Calculated properties

La2Sc2O5 (Imma), (031) surface / r2SCAN+rVV10 / E_surf: 1.4 J m⁻²
AgHg₂BSe₄(110) (I4̄2m) / r2SCAN+rVV10 / E_surf: 0.4 J m⁻²
Pr₄Cu₃Bi₈(001) (P4̄2m) / r²SCAN (remark: perhaps lowered by a distortion) / E_surf: 0.7 J m⁻²
Mg₂AgAl(110) (Fm3̄m) / r²SCAN / E_surf: 0.7 J m⁻²